Simulation summary

formula & case & method & remark & calculated median E$_{g}$(Γ), incl. tail states [eV] \\
\hline
amorphous phase of SnO$_{2}$ & for a set of 5 structural models, each with 105 atoms & rev-vdW-DF2 on r2SCAN+rVV10 geometries & a learned potential made the glass & 0.68 \\